First-principles data

Task: estimate the r2SCAN+rVV10 result for LaAsSe (P21/m).
Answer: selenium 4p occupation number per atom 4.6 and Se 4p-band center vs. E_F (occupied states) -2.32 eV

Q: What does DFT (r2SCAN) give for Al2IrO6 (P42/mnm)?
A: The PDOS(E_F) of aluminum 3p orbitals per eV per atom of Al is 0.007, the PDOS(E_F) of iridium 5d orbitals per eV per atom of Ir is 0.46 and the PDOS(E_F) of oxygen 2p orbitals per eV per atom of O is 0.11.